When the (100) surface of Ga5P2AsSb2 (space group Imm2) (8.1 Å film) is calculated with SG4, the conduction band minimum below the vacuum level is 3.98 eV.